Simulation summary

Sr2AuZn4Sn3 in P-4m2
functional: HSE06
density of states N(E) averaged over approximately EF ± 0.4 eV: 0.284 states/eV per atom

Au3In4Bi3 in P3m1, trigonal, Zn substitutional on Au (next to 3 Au and 4 In), on 1 of 9 sublattice sites
functional: r2SCAN
density of states N(E) averaged over approximately EF ± 0.4 eV: 0.381 states/eV per atom

SrRuO3 in R-3m
functional: r2SCAN
density of states N(E) averaged over approximately EF ± 0.4 eV: 0.595 states/eV per atom

Fe4Pt5Ni4 in P-1, triclinic, neutral Fe-on-Pt antisite (next to 4 Fe and 8 Pt), 26-site supercell
functional: r2SCAN
density of states N(E) averaged over approximately EF ± 0.4 eV: 0.694 states/eV per atom
spin polarization around the Fermi energy: -59.97 %
M_tot per cell: 37.96 μ_B
largest local magnetic moment (spin contribution): 3.328 μ_B